First-principles data

Within DFT (r2SCAN), Co2ZrAl [Fm-3m] (element: H) is found to have an average binding energy of interstitial H of 0.00 eV, a volume increase of the H-filled structure relative to the unfilled host of 4.6 % and a hydrogen uptake in atoms per formula unit of 1.